{"formula": "amorphous HfSiO4", "case": "one He atom", "xc": "rev-vdW-DF2 on r2SCAN+rVV10 geometries", "remark": "not checked against measurements; a learned potential made the glass", "median Ea for permeation (highest transition state on the easiest route through the glass vs. the free gas, n = 5 cells) [eV]": 0.53, "median migration energy Em of 5 model cells (deepest site to the peak of the lowest-barrier path across the glass) [eV]": 0.55}